- SrPbNb2O8 (C2/m): r2SCAN meta-GGA (remark: doubtful) directional harmonic mean hole mass ⟨1/mh*⟩⁻¹ 1.860 m_e
- KIrTe2 (P-3m1): GGA-PBEsol (remark: doubtful: two programs disagree under PBEsol) directional harmonic mean hole mass ⟨1/mh*⟩⁻¹ 1.338 m_e
- ordered Si1.5Ge1.5N4 (Cc): DFT-LDA (remark: doubtful) directional harmonic mean hole mass ⟨1/mh*⟩⁻¹ 1.516 m_e
- BeMg3TeS3 (Cm): GGA-PBEsol (remark: doubtful) directional harmonic mean hole mass ⟨1/mh*⟩⁻¹ 0.530 m_e
- CsAgC2 (P4/mmm): HLE16 (remark: doubtful) directional harmonic mean hole mass ⟨1/mh*⟩⁻¹ 1.532 m_e
- ScIn2AuO6 (P-1): r2SCAN+D3(BJ) directional harmonic mean hole mass ⟨1/mh*⟩⁻¹ 1.811 m_e
- AlVO4 (Cmcm): GGA-PBEsol directional harmonic mean hole mass ⟨1/mh*⟩⁻¹ 1.871 m_e, G_VRH 70.16 GPa, Young's modulus E in the Hill approximation 174.6 GPa, maximum zone-centre vibrational frequency of the computational cell 978.6 cm⁻¹, VRH Poisson's ratio 0.244, vL (polycrystal) 7.551 km s⁻¹
- Na2LiSe3 (Cm): AK13 (remark: doubtful) directional harmonic mean hole mass ⟨1/mh*⟩⁻¹ 1.752 m_e
- ZrTiSnS6 (Cm): r2SCAN+D3(BJ) directional harmonic mean hole mass ⟨1/mh*⟩⁻¹ 0.930 m_e
- LuNbO4 (Pban): TPSS (remark: doubtful) directional harmonic mean hole mass ⟨1/mh*⟩⁻¹ 1.796 m_e
- SnPtO4 (I41md): GGA-PBEsol directional harmonic mean hole mass ⟨1/mh*⟩⁻¹ 2.017 m_e
- ordered Cs0.5Rb0.5PbI3 (Pmn21): r2SCAN meta-GGA directional harmonic mean hole mass ⟨1/mh*⟩⁻¹ 0.922 m_e, G_VRH 6.28 GPa, Young's modulus E in the Hill approximation 16.22 GPa, VRH Poisson's ratio 0.293, vL (polycrystal) 2.049 km s⁻¹
- BaCa2Bi2 (P-3m1): PBEsol+D3(BJ) directional harmonic mean hole mass ⟨1/mh*⟩⁻¹ 0.334 m_e, G_VRH 16.64 GPa, Young's modulus E in the Hill approximation 42.60 GPa, c11 56.37 GPa, c12 25.97 GPa, c13 24.93 GPa
- ordered Mg0.75Hg0.25S (P-43m): GGA-PBEsol (remark: doubtful) directional harmonic mean hole mass ⟨1/mh*⟩⁻¹ 0.522 m_e
- ZrRuBr6 (P31m): rVV10 (remark: doubtful) directional harmonic mean hole mass ⟨1/mh*⟩⁻¹ 6.802 m_e
- YTlPbI6 (P312): MS-PBEl directional harmonic mean hole mass ⟨1/mh*⟩⁻¹ 3.603 m_e
- TiPb2O6 (P-31m): r2SCAN+rVV10 directional harmonic mean hole mass ⟨1/mh*⟩⁻¹ 0.835 m_e
- ordered SrBa0.5Ca0.5MgPAs (Cm): AK13 directional harmonic mean hole mass ⟨1/mh*⟩⁻¹ 0.801 m_e
- Cu2CdSiSe4 (I-42m): r2SCAN+D3(BJ)-ATM directional harmonic mean hole mass ⟨1/mh*⟩⁻¹ 0.342 m_e
- PdIn2F6 (Fm-3m): GGA-PBEsol directional harmonic mean hole mass ⟨1/mh*⟩⁻¹ 1.615 m_e, G_VRH 4.97 GPa, Young's modulus E in the Hill approximation 13.85 GPa, c11 29.84 GPa, c12 17.14 GPa, c44 4.22 GPa
- HfSi2GeO8 (Cmm2): GGA-PBEsol directional harmonic mean hole mass ⟨1/mh*⟩⁻¹ 1.659 m_e, G_VRH 147.8 GPa, Young's modulus E in the Hill approximation 371.1 GPa, VRH Poisson's ratio 0.255, vL (polycrystal) 8.354 km s⁻¹
- CsScGeBr6 (P312): AM05 (remark: doubtful) directional harmonic mean hole mass ⟨1/mh*⟩⁻¹ 5.832 m_e
- BeZn3SeTe3 (Amm2): GGA-PBEsol directional harmonic mean hole mass ⟨1/mh*⟩⁻¹ 0.226 m_e, G_VRH 28.47 GPa, Young's modulus E in the Hill approximation 73.03 GPa, VRH Poisson's ratio 0.282, vL (polycrystal) 4.115 km s⁻¹
- K4ZnNiSe4 (C2/m): LDA+U (remark: doubtful: the gap is so narrow that the bands may be inverted) directional harmonic mean hole mass ⟨1/mh*⟩⁻¹ 0.614 m_e